First-principles data

[r²SCAN+rVV10] clean TiN(100) surface, reaction Ru(EtCp)2 → C14H17Ru* + H* (by C-H scission, on the surface's metal atoms; Ru(EtCp)2 = bis(ethylcyclopentadienyl)ruthenium) at a full inhibitor layer of (dimethylamino)dimethyl(octyl)silane (bound by SiMe2(nOct)(NMe2) → SiC12H28N* + ½ H2; 1.1 per nm²), less one molecule per cell,, simulation cell cross-section 1.78 nm² (remark: its electronic state is in doubt): Bader charge of the reacting Ti atom at the transition state = 1.87 e, Bader charge of the reacting C atom at the transition state = -0.35 e, Bader charge of the reacting H atom at the transition state = -0.20 e
[transition-state theory on rev-vdW-DF2//r²SCAN+rVV10] bare (0001) face of ruthenium, reaction Rh(acac)3 → Rh(acac)2* + acac* (Rh(acac)3 = tris(acetylacetonato)rhodium) at a full inhibitor layer of aniline (bound by aniline → C6H6N* + ½ H2; 1.9 per nm²), cell footprint 1.57 nm², gas pressure set to 10 Pa (remark: not checked against measurements; with estimated vibrations): log10 of the net rate per site in s⁻¹, ignoring competing reactions (150 °C) = -22.2, log10 of the net rate per site in s⁻¹, ignoring competing reactions (250 °C) = -19.1, log10 of the net rate per site in s⁻¹, ignoring competing reactions (350 °C) = -17.7
[transition-state theory on optB88-vdW//r²SCAN+rVV10] amorphous SiO2 with 4.1×10¹⁴ OH/cm², reaction Co(CO)3(NO) → Co(CO)2(NO)* + CO, cell footprint 1.45 nm², gas pressure set to 10 Pa (remark: r2SCAN+rVV10 missed its lab check on sticking probabilities; one patch of a glass that a learned potential made; the slab has a lower form): Arrhenius activation energy of the reaction from the adsorbed state (250 °C) = 1.41 eV, log10 of the rate constant of the reaction from the adsorbed state in s⁻¹ (250 °C) = 0.8, log10 of the reverse rate constant in s⁻¹ (250 °C) = 11.1, log10 of the reaction probability per collision (250 °C) = -9.5
[transition-state theory on rev-vdW-DF2//r²SCAN+rVV10] bare (111) face of copper, (cyclopentadienyl)tris(dimethylamido)hafnium adsorbed on a full inhibitor layer of thiophene (bound by thiophene → C4H3S* + ½ H2; 4.7 per nm²), less one molecule per cell,, cell footprint 1.48 nm², gas pressure set to 10 Pa (remark: not checked against measurements; the inhibitors move aside, over an unknown barrier; with estimated vibrations): log10 of the equilibrium fractional coverage by the intact molecule, ignoring reactions (250 °C) = -10.2
[r²SCAN+rVV10] bare W(110), reaction HfCp(NMe2)3 → Hf(C5H5)(NMe2)2* + NMe2* (HfCp(NMe2)3 = (cyclopentadienyl)tris(dimethylamido)hafnium) at a full inhibitor layer of (dimethylamino)dimethyl(octyl)silane (bound by SiMe2(nOct)(NMe2) → SiC11H26N* + CH3*; 1.3 per nm²), 1.48 nm² cell (remark: an unconfirmed saddle; the inhibitors move aside, over an unknown barrier): Bader charge of the reacting W atom at the transition state = 0.37 e, Bader charge of the reacting Hf atom at the transition state = 2.26 e, Bader charge of the reacting N atom at the transition state = -1.19 e
[transition-state theory on optB88-vdW//r²SCAN+rVV10] amorphous HfO2 with 6.7×10¹⁴ OH/cm², reaction O-H* + HfCl4 → O-HfCl3* + HCl at a full inhibitor layer of butyl(dimethylamino)dimethylsilane (bound by SiMe2(nBu)(NMe2) + H* → SiC6H15* + C2H7N; 2.5 per nm²), less one molecule per cell,, cell footprint 1.19 nm², gas pressure set to 10 Pa (remark: not checked against measurements; one patch of a glass that a learned potential made; with estimated vibrations): log10 of the net rate per site in s⁻¹, ignoring competing reactions (150 °C) = 1.4, log10 of the net rate per site in s⁻¹, ignoring competing reactions (250 °C) = 3.5, log10 of the net rate per site in s⁻¹, ignoring competing reactions (350 °C) = 4.0
[RPBE//r²SCAN+rVV10] Mo(110) surface covered by half a monolayer of oxygen on triply coordinated sites in a (2×1) pattern, reaction MoO2Cl2 → MoO2Cl* + Cl*, simulation cell cross-section 1.12 nm² (remark: r2SCAN+rVV10 missed its lab check on barriers; a bond of the adsorbed molecule is much longer than in the gas; a lower path may exist; its electronic state is in doubt; other bonds change too; the path was followed in a higher electronic state): activation barrier (from the adsorbed state) = 0.32 eV
[transition-state theory on rev-vdW-DF2//r²SCAN+rVV10] amorphous Al2O3 with 7.2×10¹⁴ OH/cm², reaction O-H* + InMe3 → O-InMe2* + CH4 (InMe3 = trimethylindium) at a full inhibitor layer of (dimethylamino)trimethylsilane (bound by SiMe3(NMe2) + H* → SiC3H9* + C2H7N; 2.7 per nm²), cell footprint 1.11 nm², gas pressure set to 10 Pa (remark: not checked against measurements; from a constrained structure, not a true saddle; one patch of a glass that a learned potential made; the separated products may be too high; the slab has a lower form; with estimated vibrations): log10 of the net rate per site in s⁻¹, ignoring competing reactions (150 °C) = -8.3, log10 of the net rate per site in s⁻¹, ignoring competing reactions (250 °C) = -6.9, log10 of the net rate per site in s⁻¹, ignoring competing reactions (350 °C) = -5.9
[r²SCAN+rVV10] amorphous MoO3 with 4.1 OH per nm² (a model of molybdenum's native oxide), HfCl4 adsorbed on a full inhibitor layer of ethanol (bound by EtOH + OH* → C2H5O* + H2O; 3.4 per nm²), less one molecule per cell,, 1.46 nm² cell (remark: not checked against measurements; one patch of a glass that a learned potential made): molecular adsorption energy (negative if bound) = -1.65 eV
[r²SCAN+rVV10] hydroxylated monoclinic ZrO2 (-111) surface with a bridging OH density of 4.5 nm⁻², reaction Zr(NMe2)4 → Zr(NMe2)3* + NMe2* (Zr(NMe2)4 = tetrakis(dimethylamido)zirconium) at a full inhibitor layer of butanethiol (bound by BuSH + OH* → C4H9S* + H2O; 3.0 per nm²), less one molecule per cell,, simulation cell cross-section 1.33 nm² (remark: not checked against measurements; in the adsorbed product the ligand only bridges to the surface): reaction energy (from the separated reactants to the adsorbed products) = -2.00 eV
[r²SCAN+rVV10] wz-CoO(0001) with 5.7 bridging OH nm⁻², as a model of the native oxide on cobalt, (1,3-cyclohexadiene)(p-cymene)ruthenium adsorbed, simulation cell cross-section 1.40 nm²: change in the cell's dipole moment on adsorption (positive if its positive end points outward) = 0.45 e Å, zero-point correction to the adsorption energy = 0.01 eV, harmonic entropy of adsorption (250 °C, 1 bar) = -207 J/(mol K)
[transition-state theory on optB88-vdW//r²SCAN+rVV10] H–Si(110) (every top-layer Si singly H-terminated), reaction Ru(dmbd)(CO)3 → Ru(dmbd)(CO)2* + CO (Ru(dmbd)(CO)3 = tricarbonyl(2,3-dimethylbutadiene)ruthenium), cell footprint 1.25 nm², gas pressure set to 10 Pa (remark: r2SCAN+rVV10 missed its lab check on sticking probabilities): Arrhenius activation energy of the reaction from the adsorbed state (250 °C) = 1.50 eV, log10 of the rate constant of the reaction from the adsorbed state in s⁻¹ (250 °C) = -1.1, log10 of the reverse rate constant in s⁻¹ (250 °C) = 8.4, log10 of the reaction probability per collision (250 °C) = -13.8
[rev-vdW-DF2//r²SCAN+rVV10] amorphous WO3, OH coverage 4.1 nm⁻² (native WOx model), reaction O-H* + MoO2Cl2 → O-MoO2Cl* + HCl at a full inhibitor layer of butylphosphonic acid (bound by BuPO3H2 + OH* → PC4H10O3* + H2O; 1.4 per nm²), less one molecule per cell,, simulation cell cross-section 1.46 nm² (remark: not checked against measurements; a lower path may exist; from a constrained structure, not a true saddle; one patch of a glass that a learned potential made; the constraint may raise the top): transition-state energy (relative to the separated reactants) = 0.07 eV, activation barrier (from the adsorbed state) = 0.78 eV, shift of the transition-state energy by the inhibitor (inhibited less uninhibited surface, each at its best site) = 0.18 eV
[transition-state theory on r²SCAN+rVV10] bare (111) face of iridium, reaction Ru(tmm)(CO)3 → C7H5O3Ru* + H* (by C-H scission; Ru(tmm)(CO)3 = tricarbonyl(trimethylenemethane)ruthenium) at a full inhibitor layer of (dimethylamino)trimethylsilane (bound by SiMe3(NMe2) → SiC5H14N* + ½ H2; 1.9 per nm²), less one molecule per cell,, cell footprint 1.59 nm², gas pressure set to 10 Pa (remark: not checked against measurements; other bonds change too; with estimated vibrations): log10 of the net rate per site in s⁻¹, ignoring competing reactions (150 °C) = 4.2, log10 of the net rate per site in s⁻¹, ignoring competing reactions (250 °C) = 4.2, log10 of the net rate per site in s⁻¹, ignoring competing reactions (350 °C) = 4.1
[optB88-vdW//r²SCAN+rVV10] bare (111) face of rhodium, reaction Ru(EtCp)2 → Ru(EtCp)* + EtCp* (Ru(EtCp)2 = bis(ethylcyclopentadienyl)ruthenium), simulation cell cross-section 0.99 nm² (remark: r2SCAN+rVV10 missed its lab check on barriers; a higher saddle may lie on the way; crowded by its periodic images; its electronic state is in doubt; r2SCAN+rVV10's magnetism here may be an artefact; the adsorbed molecule has a nearly broken bond): activation barrier (from the adsorbed state) = 0.13 eV
[transition-state theory on rev-vdW-DF2//r²SCAN+rVV10] pristine C54-TiSi2(001), H2 adsorbed on a full inhibitor layer of acetylacetone (enol) (bound by Hacac → C5H7O2* + H*; 2.6 per nm²), simulation cell cross-section 1.57 nm² (remark: r2SCAN+rVV10 missed its lab check on layers' densities and losses; the slab has a lower form): log10 of the rate constant of molecular desorption in s⁻¹ (150 °C) = 12.1, log10 of the rate constant of molecular desorption in s⁻¹ (250 °C) = 12.1, log10 of the rate constant of molecular desorption in s⁻¹ (350 °C) = 12.0, log10 of the rate constant of molecular desorption in s⁻¹ (450 °C) = 12.0
[rev-vdW-DF2//r²SCAN+rVV10] a-Si3N4 surface bearing 4.3 NH2 groups and 4.3 NH groups per nm², reaction [C8H17O3P]H* + HfCp(NMe2)3 → [C8H17O3P]Hf(C5H5)(NMe2)2* + HNMe2 (HfCp(NMe2)3 = (cyclopentadienyl)tris(dimethylamido)hafnium) at a full inhibitor layer of octylphosphonic acid (bound by OctPO3H2 + NH2* → PC8H18O3* + NH3; 4.3 per nm²), less one molecule per cell,, simulation cell cross-section 1.16 nm² (remark: not checked against measurements; its edge-sharing tetrahedra may be unusually reactive; one patch of a glass that a learned potential made; the reference layer relaxed to a lower form; the slab has a lower form): transition-state energy (relative to the separated reactants) = 1.22 eV, activation barrier (from the adsorbed state) = 1.85 eV, reaction energy (from the separated reactants to the adsorbed products) = -0.37 eV, reaction energy (from the separated reactants to the separated products) = 0.40 eV
[rev-vdW-DF2//r²SCAN+rVV10] bare TaN(100), cubic phase, distorted, reaction Hf(NMe2)4 → C8H23HfN4* + H* (by C-H scission, on the surface's metal atoms; Hf(NMe2)4 = tetrakis(dimethylamido)hafnium) at a full inhibitor layer of (dimethylamino)trimethylsilane (bound by SiMe3(NMe2) → SiC5H14N* + ½ H2; 1.9 per nm²), less one molecule per cell,, simulation cell cross-section 1.54 nm² (remark: not checked against measurements; its electronic state is in doubt; no path to this product was searched; the ideal slab's distortion is peculiar to this cell): reaction energy (from the separated reactants to the adsorbed products) = -1.26 eV
[ωB97M-V//r²SCAN+rVV10] a-Si2N2O with NH2, OH and NH surface densities of 1.7, 3.4 and 3.4 nm⁻², reaction N-H* + Ru(EtCp)2 → N-Ru(EtCp)* + EtCpH (Ru(EtCp)2 = bis(ethylcyclopentadienyl)ruthenium) at a full inhibitor layer of (dimethylamino)trimethylsilane (bound by SiMe3(NMe2) + H* → SiC3H9* + C2H7N; 2.5 per nm²), simulation cell cross-section 1.18 nm² (remark: not checked against measurements; its edge-sharing tetrahedra may be unusually reactive; one patch of a glass that a learned potential made; the slab has a lower form): reaction energy (from the separated reactants to the adsorbed products) = 2.45 eV, reaction energy (from the separated reactants to the separated products) = 2.84 eV
[r²SCAN+rVV10] unpassivated (010)-oriented NiSi (Pnma axes, with b the smallest lattice constant), reaction Ru(dmbd)(CO)3 → Ru(dmbd)(CO)2* + CO* (Ru(dmbd)(CO)3 = tricarbonyl(2,3-dimethylbutadiene)ruthenium), simulation cell cross-section 1.13 nm² (remark: not checked against measurements; the slab has a lower form): reaction energy (from the separated reactants to the adsorbed products) = -2.39 eV
[transition-state theory on r²SCAN+rVV10] Si0.5Ge0.5(100)(2×1) at 1 ML H coverage (one H on each dimer atom), reaction Si-H* + GeCl4 → Si-Cl* + GeHCl3, cell footprint 1.22 nm², gas pressure set to 10 Pa (remark: this method missed its lab check on sticking probabilities; one random arrangement of the alloy; with estimated vibrations): log10 of the net rate per site in s⁻¹, ignoring competing reactions (150 °C) = -11.5, log10 of the net rate per site in s⁻¹, ignoring competing reactions (250 °C) = -9.2, log10 of the net rate per site in s⁻¹, ignoring competing reactions (350 °C) = -7.6, log10 of the net rate per site in s⁻¹, ignoring competing reactions (450 °C) = -6.4